First-principles data

In2GaP3 (space group I-4m2)
functional: HSE06+D3(BJ)
calculated band gap: 1.74 eV

Co2OS (space group P-6m2), at 5 GPa
functional: BLYP
calculated band gap: 0.00 eV

Ru4SnSi3 (space group R3)
functional: HSE06@PBE
remark: doubtful: the step to a band edge, which was taken from another method's bands, may not hold here
calculated band gap: 0.26 eV

4H-ZnS, +1.6% equibiaxial strain in (0001), other strain components zero
functional: r2SCAN meta-GGA
calculated band gap: 2.62 eV
observed: unstrained ZnS (4H, P63mc): band gap = 3.85 eV